Calculated properties

compound & space group & case & method & average distance between the defect C atom and 3 neighboring O atoms [Å] \\
\hline
α-Al$_{2}$O$_{3}$ & R-3c, #167 & C atom occupying an Al lattice site, charge 0, C3 symmetry & HSE06 at r2SCAN's lattice & 1.396 \\